Compound  Space group  System  Functional  Conduction band minimum below the vacuum level [eV]
ZrSnS4  P2/m  ultrathin sheet, 2 monolayers  HSEsol  6.29